Simulation summary

Calculations on the etch step (*O)2SiF2 + COF2(g) → (*O)SiF3 + *OCOF (COF2 breaking the Si-O back bond; once the site has reacted with 1 HF) on α-cristobalite SiO2(101) with 4.9 F per nm² (1.63 nm² cell) with HSE06-D3(BJ)//r2SCAN+rVV10 (remark: r2SCAN+rVV10 missed its lab check on barriers) yield an energy barrier from the adsorbed reactants to the transition state of 2.10 eV, a transition-state energy minus the sum of the isolated reactant energies of 1.89 eV, an energy barrier for the reverse reaction of 1.94 eV and an effective activation energy E$_{a}$,eff (greatest rise from any state to any later state) of 2.10 eV.
With ωB97M-V//r2SCAN+rVV10 with a CCSD(T) cluster correction, we obtain for the reaction SiH4(g) + Cl* → SiH3* + HCl(g) (exchange with a surface group; the two bonds swap partners) at a surface Si atom on chlorine-covered silicon (001) 2×1 surface (2.36 nm² slab cell) (remark: not checked against measurements; other bonds change too) an activation barrier from the adsorbed state of 2.06 eV, a ΔE‡ measured from the infinitely separated reactants of 1.93 eV and an activation energy of the reverse reaction starting from the adsorbed products of 1.29 eV.
Calculations on the reaction TiCl4 → TiCl3* + Cl* (dissociative adsorption) on O(2×2)/Ru(0001) (θ = 0.25 ML, hcp hollow) (1.01 nm² slab cell) with RPBE//r2SCAN+rVV10 (remark: r2SCAN+rVV10 missed its lab check on barriers; the saddle may be that of another motion) yield an activation barrier from the adsorbed state of 0.30 eV, a ΔE‡ measured from the infinitely separated reactants of -0.09 eV and an activation energy for the back reaction of 0.04 eV.
With rev-vdW-DF2//r2SCAN+rVV10, we obtain for the reaction SiH2Cl* + H* → SiH2* + HCl(g) (elimination from an adsorbed fragment; the group's Cl leaves with the other site's H, and its Si atom bonds to that site) at two neighbouring top atoms (C-SiH2Cl and C-H) on otherwise H-covered 4H-SiC(000-1) (0.98 nm² cell) (remark: not checked against measurements) an activation energy of 2.71 eV and an E$_{a}$,rev (from adsorbed products) of 0.28 eV.
With r2SCAN+rVV10, we obtain for the reaction N-H* + SiMe2(C2H4CF3)(NMe2) → N-SiMe2(C2H4CF3)* + HNMe2 (SiMe2(C2H4CF3)(NMe2) = (dimethylamino)dimethyl(3,3,3-trifluoropropyl)silane) on amorphous Si$_{3}$N$_{4}$ with 4.3 NH$_{2}$ and 4.3 NH per 100 Å² of surface (lateral cell area: 1.16 nm²) (remark: this method missed its lab check on barriers; its edge-sharing tetrahedra may be unusually reactive; one patch of a glass that a learned potential made; the slab has a lower form) an E$_{a}$ from the adsorbed state of 1.38 eV and a transition-state level, with the zero of energy at the separated reactants of 0.49 eV.
With rev-vdW-DF2//r2SCAN+rVV10, we obtain for the reaction Ru(CO)3(tmm·H)* + H2 → Ru(CO)2(tmm·H)(H2)* + CO on hydroxylated monoclinic ZrO2(-111), with 4.5 bridging OH per nm², carrying the product of O-H* + Ru(tmm)(CO)3 → O-Ru(CO)3(tmm·H)* (1.33 nm² cell) (remark: not checked against measurements; a lower path may exist; the ligand could probably leave far faster unaided) an E$_{a}$ from the adsorbed state of 0.98 eV and a transition-state level, with the zero of energy at the separated reactants of 0.85 eV.
With r2SCAN+rVV10, we obtain for the reaction GeH2* → GeH* + H* (decomposition of an adsorbed fragment; the group's H moves to a surface Ge atom that is bonded to its site) bridging neighbouring atoms of two dimers in one row (Ge and Ge) on (001)-(2×1) surface of Si with a Ge surface layer one atom thick, clean away from the reaction site (2.36 nm² slab cell) (remark: this method missed its lab check on barriers; a lower path may exist; the reference surface relaxed to a lower form) an activation barrier of 1.02 eV and an activation energy for the back reaction of 1.01 eV.
Calculations on the reaction HexSH → C6H13S* + H* (by S-H scission; HexSH = hexanethiol) on amorphous HfO$_{2}$ with 6.7 OH per 100 Å² of surface (lateral cell area: 1.19 nm²) with HSE06-D3(BJ)//r2SCAN+rVV10 (remark: r2SCAN+rVV10 missed its lab check on barriers; one patch of a glass that a learned potential made; other bonds change too) yield an E$_{a}$ from the adsorbed state of 0.41 eV and a transition-state level, with the zero of energy at the separated reactants of -1.04 eV.
With r2SCAN+rVV10, we obtain for the reaction SiMe2(NMe2)2 → SiMe2(NMe2)* + NMe2* (SiMe2(NMe2)2 = bis(dimethylamino)dimethylsilane) on OH-terminated a-WO$_{3}$ (4.1 OH/nm²) as a model for tungsten native oxide (lateral cell area: 1.46 nm²) (remark: this method missed its lab check on barriers; one patch of a glass that a learned potential made) an E$_{a}$ from the adsorbed state of 0.71 eV and a transition-state level, with the zero of energy at the separated reactants of -0.57 eV.
Calculations on the reaction Mg-O + H2O → Mg-OH + H-O of one molecule with one Mg-O bond in CaMgSi$_{2}$O$_{6}$ in the amorphous state (at one 2.01 Å bond picked as typical, with the attacked Mg bonded to 6 O, and the leaving O to 1 Si, 2 Mg and 1 Ca at angles of 100°, 110° and 126° to the bond) with r2SCAN+rVV10 (remark: barely checked against measurements; a learned potential made the glass; other bonds change too; probably about 0.2 eV too low, to judge by coupled cluster on molecules; the search is unsure in glasses with a metal; includes the molecule's move from another atom, where it may react more easily; the attacked bond doesn't fully break) yield an activation energy relative to the molecule's lowest-energy state next to the bond of 1.02 eV.
With rev-vdW-DF2//r2SCAN+rVV10, we obtain for the reaction C5H14NSi* + H2 → SiMe3(NMe2) + H* at a full inhibitor layer of (dimethylamino)trimethylsilane (bound by SiMe3(NMe2) → SiC5H14N* + ½ H2; 2.0 per nm²) on clean Mo(110) surface (lateral cell area: 1.54 nm²) (remark: r2SCAN+rVV10 missed its lab check on layers' densities and losses) an E$_{a}$ from the adsorbed state of 0.19 eV, a transition-state level, with the zero of energy at the separated reactants of 0.08 eV, a maximum barrier from a local minimum on the reaction path of 1.18 eV, a ΔE$_{rxn}$ (separated reactants → adsorbed products) of -0.46 eV, an overall reaction energy, separated reactants to separated products of 0.46 eV and a product desorption energy of 0.92 eV.
With RPBE//r2SCAN+rVV10, we obtain for the reaction CBr4(g) → CBr3* + Br* (dissociative adsorption; CBr3 goes to the As atom and Br to the Ga atom) at the two atoms of one dimer (bare Ga and bare As) on clean GaAs(001)-c(4×4)α (the dimer is the middle one of its block, 1.28 nm² cell) (remark: r2SCAN+rVV10 missed its lab check on barriers) an activation barrier from the adsorbed state of 0.04 eV, a ΔE‡ measured from the infinitely separated reactants of 0.23 eV, an activation energy for the back reaction of 1.04 eV and a ΔE‡_overall, largest rise from any state to a subsequent one of 0.23 eV.
Calculations on the etch step *WO + *F → WOF(g) (the W is an adatom, and takes F from the terrace) on W(110) with 3.5 F/nm² on the terrace (lateral cell area of 1.13 nm²) with rev-vdW-DF2//r2SCAN+rVV10 (remark: not checked against measurements; a higher saddle may lie on the way; the saddle may be that of another motion) yield an activation barrier of 0.38 eV and an E$_{a}$,rev (from the adsorbed products) of 1.17 eV.
Calculations on the reaction SiH2Cl2(g) → SiH2Cl* + Cl* (dissociative adsorption; SiH2Cl goes to the Si atom and Cl to the Sb atom) at the two atoms of one dimer (bare Si and bare Sb) on otherwise H-covered Si(001)-2×1 (2.36 nm² cell) with HSE06-D3(BJ)//r2SCAN+rVV10 (remark: r2SCAN+rVV10 missed its lab check on barriers; other bonds change too; the surface rearranged as it relaxed) yield an activation barrier from the start of the path of 1.14 eV, a ΔE‡ measured from the infinitely separated reactants of 0.63 eV, an activation energy for the back reaction of 0.83 eV and a ΔE‡_overall, largest rise from any state to a subsequent one of 1.14 eV.
Calculations on the reaction Si(nPr)Cl3 → SiC3H7Cl2* + Cl* (Si(nPr)Cl3 = trichloro(propyl)silane) on amorphous Al2O3 with 7.2 OH per nm² (1.11 nm² cell) with optB88-vdW//r2SCAN+rVV10 (remark: r2SCAN+rVV10 missed its lab check on barriers; includes a surface proton's move; one patch of a glass that a learned potential made; the slab has a lower form) yield an E$_{a}$ from the adsorbed state of 0.40 eV.
Calculations on the reaction HfCl4 → HfCl3* + Cl* at a full inhibitor layer of butylphosphonic acid (bound by BuPO3H2 → PC4H10O3* + ½ H2; 5.6 per nm²) on bare TiN(100) (1.78 nm² cell) with rev-vdW-DF2//r2SCAN+rVV10 (remark: not checked against measurements; from a constrained structure, not a true saddle; its electronic state is in doubt) yield an E$_{a}$ from the adsorbed state of 7.84 eV.
With optB88-vdW//r2SCAN+rVV10, we obtain for the reaction O-H* + RuCp2 → O-Ru(C5H5)* + CpH (RuCp2 = bis(cyclopentadienyl)ruthenium) on Cu$_{2}$O(100) with 5.6 bridging OH/nm² (model of native copper oxide) (lateral cell area: 1.43 nm²) (remark: r2SCAN+rVV10 missed its lab check on barriers) an E$_{a}$ from the adsorbed state of 2.01 eV and a transition-state level, with the zero of energy at the separated reactants of 1.15 eV.
Calculations on the reaction S-H* + SiMe3(NMe2) → S-SiMe3* + HNMe2 (first ligand exchange) on zinc-blende ZnS(110), with one H2S for each top Zn, a third of them split into SH and H (1.22 nm² slab cell) with RPBE//r2SCAN+rVV10 (remark: r2SCAN+rVV10 missed its lab check on barriers; a barrierless path may exist; a higher saddle may lie on the way; a lower path may exist; the reference surface relaxed to a lower form; the saddle covers only a later part of the step) yield an activation barrier from the start of the path of 3.11 eV, a ΔE‡ measured from the infinitely separated reactants of 3.21 eV, an activation energy of the reverse reaction starting from the adsorbed products of 1.14 eV and a ΔE‡_overall, largest rise from any state to a subsequent one, desorption step included of 3.21 eV.
Calculations on the etch step Cl2(g) → Cl (held as an anion, near the surface but with no covalent bond to it) + Cl (on the site's own Ge and its neighbour Ge), with the surface's Ge-Ge parted (the first reaction of Cl2 near the Ge-Ge back bond of (*Ge)2(*GeCl)GeCl) on Ge(100)-(2×1) slab fully Cl-capped at the dimers, one Cl per dimer atom (lateral cell area of 1.28 nm²) with HSE06-D3(BJ)//r2SCAN+rVV10 (remark: r2SCAN+rVV10 missed its lab check on barriers; another bond may react more easily; the saddle covers only part of the step) yield an intrinsic activation energy (relative to the adsorbed reactant) of 0.57 eV, a relative energy of the transition state, with the separated reactants as zero of 0.37 eV, an energy barrier for the back reaction of 0.29 eV and a max_(i<j) (E$_{j}$ − E$_{i}$) along the reaction path of 0.57 eV.
With r2SCAN+rVV10, we obtain for the reaction Bi (adatom) + Ge (top layer) → Bi (top layer) + Ge (adatom) (an adatom's exchange into the top layer) on clean Ge(001) 2×1 (2.56 nm² slab cell) (remark: not checked against measurements) an activation barrier of 0.85 eV and an activation energy for the back reaction of 0.85 eV.
With rev-vdW-DF2//r2SCAN+rVV10, we obtain for the ligand transfer F* + SiCl(CH3)3 → Cl* + SiF(CH3)3, which hands Cl to a top Zn atom (originally bonded to 4 F and 1 O) on fluorinated wurtzite ZnO(10-10), with 11.9 F per nm² (1.34 nm² cell) (remark: r2SCAN+rVV10 missed its lab check on barriers; the surface is metastable, as it has a lower form) an intrinsic activation energy (relative to the adsorbed reactant) of 0.65 eV, a relative energy of the transition state, with the separated reactants as zero of 0.15 eV, an E$_{a}$,rev (from the adsorbed products) of 1.04 eV and a max_(i<j) (E$_{j}$ − E$_{i}$) along the reaction path, including desorption of 0.65 eV.
Calculations on the reaction aniline → NHPh* + H* (by N-H scission) on clean Cu(100) surface (lateral cell area: 1.01 nm²) with rev-vdW-DF2//r2SCAN+rVV10 (remark: r2SCAN+rVV10 missed its lab check on barriers) yield an E$_{a}$ from the adsorbed state of 1.18 eV and a transition-state level, with the zero of energy at the separated reactants of 0.25 eV.